Simulation summary

Crystal	Symmetry	Theory	Formation energy [eV atom⁻¹]
WLuO4	Cmmm, #65	HSE06	-2.6